At the r²SCAN+rVV10 level, In4KBr5 (#87) shows a Vzz(K) of 0.33 ×10²¹ V/m², an EFG asymmetry parameter η at the K site of 0.00, a magnitude of the K quadrupole coupling constant of 0.482 MHz, a highest K NQR frequency of 0.241 MHz, a Vzz(In) of 0.95 ×10²¹ V/m² and an EFG asymmetry parameter η at the In site of 0.18.
According to r²SCAN+rVV10, Be2CsCl5 (#5) has a Cs 5p electron count per atom (filled states) of 6.0, a centroid of the occupied Cs 5p PDOS (E_VBM = 0) of -5.55 eV, a Cl 3p electron count per atom (filled states) of 5.4 and a centroid of the occupied Cl 3p PDOS (E_VBM = 0) of -1.44 eV.
According to r²SCAN+rVV10, C8H8BrNO2 (P21/c) has an atomic volume of 10.3 A^3/atom.
According to r²SCAN, VGaSe3 (#62) has a mean-field critical temperature of 91 K, a Curie-Weiss temperature θCW of 91 K and an energy span of the magnon dispersion of 43 meV.
At the r²SCAN+rVV10 level, SrGa2Se4 (strontium selenogallate) (#66) shows an electron band mass of 0.37 m0.
According to r²SCAN, CrZn2MgN4 (#31) has an average volume of magnesium atoms by Bader partitioning of 5.3 Å3, an average volume of zinc atoms by Bader partitioning of 10.6 Å3, an average volume of chromium atoms by Bader partitioning of 7.5 Å3 and an average volume of nitrogen atoms by Bader partitioning of 14.5 Å3.
According to r²SCAN, Co6Mo2P3 (#59) has a Vzz(Mo) of -7.73 ×10²¹ V/m², an EFG asymmetry parameter η at the Mo site of 0.16, a magnitude of the Mo quadrupole coupling constant of 4.11 MHz and a highest Mo NQR frequency of 1.23 MHz.
According to r²SCAN, Al4Pt13La6 (#229) has a reflectance (λ = 450 nm) of 41 %, a reflectance (λ = 550 nm) of 49 %, a reflectance (λ = 633 nm) of 58 % and a reflectance (λ = 650 nm) of 57 %.
According to r²SCAN, MnCr3Hf2 (#12) has an average volume of hafnium atoms by Bader partitioning of 15.9 Å3, an average volume of chromium atoms by Bader partitioning of 15.8 Å3 and an average volume of manganese atoms by Bader partitioning of 16.6 Å3.
At the r²SCAN level, InPtLa (#189) shows an electronic density of states N(EF) with SO coupling of 0.73 per eV per atom.
At the r²SCAN level, RhRuHf2 (#225) shows a reflectance (λ = 450 nm) of 38 %, a reflectance (λ = 550 nm) of 40 %, a reflectance (λ = 633 nm) of 46 % and a reflectance (λ = 650 nm) of 47 %.
At the r²SCAN+rVV10 level, C12H14N4O3 (P-1) shows an electron band mass of 7.90 m0.